Computed values

a-InGaZnO (In:Ga:Zn = 3:2:1), O atom (bonded to 3 In and 1 Zn; 3.50 Å from the defect) at interstitial H (charge -1; as a hydroxyl; nearest metals Zn at 2.3 Å, Ga at 2.5 Å, In at 2.7 Å, In at 2.7 Å and In at 2.7 Å) by r2SCAN (remark: such values missed their lab check; a learned potential made the glass; it may ionize in a larger cell; metals trap two of the electrons, and in HSE06 such forms are almost never as stable as charge +1; includes a lasting rearrangement of the glass) => ¹⁷O quadrupolar coupling constant C_Q -1.11 MHz, η (EFG) 0.69
a free-standing (001) film of 6 cation layers cut from β (C2/m) Ga2O3, indexed on a 12.2 × 3.0 × 5.8 Å cell, 2×1 cell, with 4 HF taken up on each face per 37 Å² cell by r2SCAN+rVV10 (remark: not checked against measurements; some molecules are loosely bound and turn easily; sensitive to the arrangement of H) => absolute electrostatic potential energy difference between the vacuum regions on either side of the slab 0.01 eV, ionisation energy change ΔIE from the bare film (bulk band-edge reference, two-face average) -0.21 eV
a-InGaZnO (In:Ga:Zn = 1:1:2), O atom (bonded to 1 Ga and 2 Zn; 3.51 Å from the defect) at interstitial H (charge -1; as a hydroxyl; nearest metals Zn at 2.5 Å, Zn at 2.5 Å, Zn at 2.6 Å, Ga at 2.7 Å and In at 2.8 Å) by HSE06 on r2SCAN geometries (remark: such values missed their lab check; a learned potential made the glass; metals trap two of the electrons, and in HSE06 such forms are almost never as stable as charge +1; includes a lasting rearrangement of the glass) => ¹⁷O quadrupolar coupling constant C_Q 4.89 MHz
a-InGaZnO (In:Ga:Zn = 5:1:3), O atom (bonded to 2 In and 2 Zn at 1.89 to 2.30 Å), no defects, quench #1 by HSE06 on r2SCAN geometries (remark: such values missed their lab check; a learned potential made the glass) => ¹⁷O quadrupolar coupling constant C_Q -2.46 MHz
reaction Mo(CH2CHCH2)Cp(CO)* → MoCp(CO)* + CH2CHCH2* on Mo(110) by harmonic transition-state theory on rev-vdW-DF2 (remark: this method missed its lab check on barriers) => 200 °C forward rate constant, log10(k/s⁻¹) 10.3, 300 °C forward rate constant, log10(k/s⁻¹) 10.8, 400 °C forward rate constant, log10(k/s⁻¹) 11.1
low-density amorphous InGaZnO4 (5.53 g/cm³), O atom (bonded to 2 Ga and 1 Zn; 2.81 Å from the defect) at interstitial H (charge -1; as H on metal; nearest metals Zn at 1.8 Å, In at 1.9 Å, Ga at 2.6 Å, Zn at 2.7 Å and Ga at 3.4 Å) by HSE06 on r2SCAN geometries (remark: such values missed their lab check; a learned potential made the glass; usually not the lowest form at this charge) => ¹⁷O quadrupolar coupling constant C_Q 4.38 MHz
molecular O2 interstitial defect in amorphous InZnO (In/Zn = 5/1), void-adjacent site where it sits as triplet O2 in charge state 0, neither O bonded to a metal by DD-PBE0 (remark: a learned potential made the glass; not checked against measurements, and a related check on crystals missed; one site in one model; includes a lasting rearrangement of the glass) => trap depth Ec − Et (0/−2) 0.22 eV, trap depth Ec − Et (−1/−2) 0.13 eV
VZn3 [Pm-3m] by r2SCAN+rVV10//rev-vdW-DF2 (remark: not checked against measurements) => ΔfH at T = 298 K within the harmonic approximation -0.096 eV atom⁻¹